| compound | case | theory | remark | Al-Al bond length (min) [angstrom] | largest bonded Al–Al distance [angstrom] | interatomic distance of the Al-Si bond (substrate to adsorbate) [angstrom] |
|---|---|---|---|---|---|---|
| clean Al(111) surface | surface Al atom (bonded to 9 Al, and to Si of the adsorbate; 0.2 Å above the adsorbate-free surface's top heavy atom) beside intact adsorbed SiHCl3, coverage 0.91 per nm² | r2SCAN+rVV10 | partly dissociated, with a bond stretched by over 18%; at best metastable, as a reacted form is lower | 2.82 | 2.95 | 2.51 |